compound, space group, system, functional, remark, result
SiO adsorbate on Ru(10-11), -, -, RPBE//rev-vdW-DF2, the same calculation in rev-vdW-DF2 missed its lab check, "E_ads (negative if bound) -2.77 eV; ΔEf (vs. H2O(g), SiH4(g), H2(g)) -1.41 eV"
m-hafnia, -, "V_O–Mg_Hf pair, charge -1, spin 1/2, on the O site with 3 Hf at a mean 2.08 Å, about C1 symmetry, nucleus: O with 2 Hf at 1.99 to 2.01 Å and 1 Mg at 2.11 Å, 3.63 Å from the atom with the most spin", DD-PBE0 on HSE06 geometries, -, ¹⁷O Fermi contact term -12.6 MHz; A_dip(¹⁷O) (A∥ = A_iso + 2A_dip) -2.15 MHz; electric quadrupole interaction constant eQV_zz/h of O-17 1.03 MHz; Voronoi atomic spin population ρ 0.032 electrons
H-phase Ti2AlC, -, -, TASK, not checked against measurements, "total Fermi surface area, summed over both spins 18.6 Å⁻²; mean Fermi velocity vF 5.65 ×10⁵ m/s; N(EF) 0.290 states/(eV atom)"
*CH2CH → *C2H2 + *H over Mo(111), -, -, rev-vdW-DF2, not checked against measurements, ΔE_rxn (species adsorbed separately) -0.82 eV
loss of the CH3N(CH3)CHCH(CH3)O ligand from Ni(CH3N(CH3)CHCH(CH3)O)* to give Ni* + CH3N(CH3)CHCH(CH3)O* on the Si termination of NiSi2(111), -, -, harmonic transition-state theory on RPBE//rev-vdW-DF2, -, "200 °C forward rate constant, log10(k/s⁻¹) 9.8; 300 °C forward rate constant, log10(k/s⁻¹) 10.6; 400 °C forward rate constant, log10(k/s⁻¹) 11.1; log10 of the reverse rate coefficient in s⁻¹ per surface site at 300 °C, for unit coverages of the reacting species 10.4"
isolated Ru⁰–La⁰ atom pair, -, "lowest-lying state found, measured from the free-atom dissociation limit", scalar-relativistic Hartree-Fock, not checked against measurements, pair interaction energy at an interatomic distance of 0.35 Å 9127.9 eV; pair interaction energy at an interatomic distance of 0.4 Å 6317.6 eV; pair interaction energy at an interatomic distance of 0.45 Å 4559.9 eV; pair interaction energy at an interatomic distance of 0.5 Å 3373.0 eV; pair interaction energy at an interatomic distance of 0.6 Å 1901.0 eV; pair interaction energy at an interatomic distance of 0.7 Å 1098.7 eV
free-standing (-111) slab of monoclinic (P21/c) Hf0.5Zr0.5O2 with 5 cation layers, -, "alternating Hf/Zr layers, coverage of 3 NH3 per 44 Å² surface cell on each side", one-shot HSE06 on r2SCAN+rVV10 orbitals and geometries, not checked against measurements, "surface energy (mean of both faces, relative to the crystal and free NH3 at 0 K) 0.3 J/m²; relative energy ΔE taking the bulk m-phase (P21/c) and isolated NH3 at 0 K as zero 78.6 meV per cation; binding energy per adsorbed NH3 relative to the pristine film (negative for favorable binding) -0.728 eV"
silanol-terminated (101) alpha-cristobalite SiO2 with 4.9 Q³ Si-OH sites per nm², -, "ordered monolayer of the silanetriol C11H27NO3Si (O-H* + R-Si(OH)3 → O-Si(OH)2R* + H2O, R = 11-aminoundecyl)", r2SCAN+rVV10 on rev-vdW-DF2 geometries, this kind of calculation missed its lab check; the silanes aren't cross-linked, "surface density that minimises the energy per molecule, of the two values 2.45 and 4.9 2.45 molecules/nm²"
"In-Ga-Zn oxide (amorphous, 4:1:1 metal atomic ratio)", -, "102 O atoms, defect-free, melt-quenched sample 1", HSE06 on r2SCAN geometries, such values missed their lab check; a learned potential made the glass, "mean absolute ¹⁷O quadrupolar coupling constant C_Q over all sites 3.44 MHz; mean abs(C_Q) of ¹⁷O (44 sites, O–metal CN = 3) 4.75 MHz; mean abs(C_Q) of ¹⁷O (58 sites, O–metal CN = 4) 2.45 MHz"
"H-covered Si(001)-2×1, strained by +1.5% in its plane", -, "reaction H* + H* → H2(g) (recombinative desorption) at neighbouring atoms of two dimers in one row (Si-H and Si-H), 2.44 nm² cell", rev-vdW-DF2//r2SCAN+rVV10, not checked against measurements, reaction energy ΔEr to the isolated products 2.22 eV; reaction energy with products still adsorbed 2.16 eV; desorption energy E_des (gaseous product) 0.07 eV
amorphous Al2O3 with 7.2 OH per nm², -, "reaction C2H5S* + H* → EtSH at a full inhibitor layer of ethanethiol (bound by EtSH + OH* → C2H5S* + H2O; 4.5 per nm²), 1.11 nm² cell", ωB97M-V//r2SCAN+rVV10, r2SCAN+rVV10 missed its lab check on layers' densities and losses; an unconfirmed saddle; one patch of a glass that a learned potential made; the slab has a lower form, reaction barrier 0.90 eV
zincblende indium phosphide, #216, "C_P center, q = -1", HSE, -, C self-force constant (same in all directions) 13.2 eV/Å²
the reaction SiClN(CH3)2* → N(CH3)2* + SiCl* on Si-terminated CoSi2(111), -, -, rev-vdW-DF2, this method missed its lab check, barrier height from the adsorbed reactant to the transition state 0.50 eV
rutile (titanium dioxide), -, "H_i–H_i pair, charge 0, spin 1, about C1 symmetry, nucleus: H with 1 O at 0.98 Å and 1 Ti at 2.38 Å, part of the defect, 4.92 Å from the atom with the most spin", PBEsol on HSE06 geometries, -, isotropic ¹H HFCC a_iso 0.01 MHz; T(¹H) (A∥ = A_iso + 2T) 0.74 MHz; Voronoi atomic spin population ρ 0.000 electrons
sigma-3 [1-10] tilt boundary joining the (33-2) plane of one bcc W grain to the (-1 -1 14) plane of the other, -, -, r²SCAN, this method missed its lab check, γGB 1.68 J/m²; excess volume per unit interface area 0.17 Å
Al3Zr (zirconium trialuminide), #139, "Al-rich by 0.2 at.%, D0_23 phase", PBEsol + dilute-defect thermodynamics, the same calculation in r2SCAN missed its lab check on diffusion in compounds, "Ea,eff for V_Al-mediated diffusion along [001] at 300 °C (formation + migration) 3.23 eV"